Task: estimate the r²SCAN result for the WBa₃O₆ (213̄4) surface (R3̄) (Ba-terminated, with Ba₂O₆ beneath, from the bulk band edges).
Answer: electron affinity 0.9 eV

Task: estimate the r²SCAN result for the (110) surface of clinopyroxene ZnSiO3 (C2/c) (ending in O over Zn, from the bulk band edges).
Answer: electron affinity 4.1 eV

Task: estimate the HSE06 result for the MgAs₂ (100) surface (I4₁22) (terminated by 2 As, with As beneath, from the bulk band edges).
Answer: electron affinity 4.4 eV

Q: What does r²SCAN+U give for the MnTi₄P₆O₂₄ (011̄2) surface (R3̄) (P-terminated, with 2 O beneath, from the bulk band edges)?
A: The electron affinity is 6.5 eV.

Task: estimate the r²SCAN+rVV10 result for the ZnMgSe₂ (010) surface (Pmc2₁) (ZnSe-terminated, with MgSe beneath, from the bulk band edges).
Answer: electron affinity 4.0 eV

Task: estimate the r²SCAN+U result for the NiMg₇O₈ (001) surface (P4/mmm) (Mg₂O₂-terminated, with MgNiO₂ beneath, from the bulk band edges).
Answer: electron affinity 1.0 eV

Q: What does HSE06 give for the ScSbTe₃ (102) surface (Pnma) (Te-terminated, with SbTe (out of SbTe₃), Te, Sb, Te, Sc, Sc, Te, Sb, 3 Te (out of SbTe₃) and Sc beneath, from the bulk band edges)?
A: The electron affinity is 3.7 eV.

Task: estimate the HSE06 result for the (01-1) surface of C10H12CdN4O4 (P-1) (ending in H over N, H, H, CNH (out of CONH), C, H, 2 C (out of C3O), 2 H, C3O, CON (out of CONH), H and N, from the bulk band edges).
Answer: electron affinity 0.9 eV

Q: What does HSE06 give for the FeY₆Si₂S₁₄ (101̄0) surface (P3) (S-terminated, with S and Y beneath, from the bulk band edges)?
A: The electron affinity is 3.5 eV.

Q: What does HSE06 give for the (10-1) surface of Ag2ZnSiO4 (Pc) (ending in O over 2 O, from the bulk band edges)?
A: The electron affinity is 5.0 eV.

Q: What does HSE06 give for the Sn₂Se₃S (1̄11) surface (P1̄) (Se-terminated, with S beneath, from the bulk band edges)?
A: The electron affinity is 5.4 eV.

Q: What does HSE06 give for the (012) surface of C20H28N8Na2NiO6 (P-1) (ending in H (out of 3 H) over NH (out of CNH), C (out of C2NH2), CH, CNH2 (out of C2NH2), OH, C (out of CNH), C2O, 2 H (out of 3 H) and Na, from the bulk band edges)?
A: The electron affinity is 2.4 eV.

Q: What does r²SCAN give for the Ga₅Y₃O₁₂ (110) surface (Ia3̄d) (terminated by a half-occupied layer of Ga, with O beneath, from the bulk band edges)?
A: The electron affinity is 2.9 eV.

Q: What does r²SCAN+U give for the huntite-type LaFe₃B₄O₁₂ (011̄2) surface (terminated by a half-occupied layer of O, with FeB, a half-occupied layer of O and O beneath, from the bulk band edges)?
A: The electron affinity is 4.0 eV.

Q: What does HSE06 give for the Al₂Ag₂Se₃S (110) surface (C2) (Ag-terminated, with Se beneath, from the bulk band edges)?
A: The electron affinity is 3.7 eV.

Q: What does HSE06 give for the TlNaK₂O₃ (001) surface (P2₁/c) (O-terminated, with 2 K beneath, from the bulk band edges)?
A: The electron affinity is 2.8 eV.